Computed values

Within DFT-PBE, cubic lead zirconium oxide is found to have a total-energy difference E − E_Amm2 of 44.18 meV atom⁻¹. Within DFT (LDA), BaSrZr2O6 (Amm2, #38) (started as Cm) (remark: doubtful: it includes the strain energy of another functional's geometry) is found to have a total-energy difference E − E_Amm2 of 0.01 meV atom⁻¹. Within LAK, rhombohedral barium titanium oxide (R3m, #160) is found to have a total-energy difference E − E_Amm2 of -0.25 meV atom⁻¹.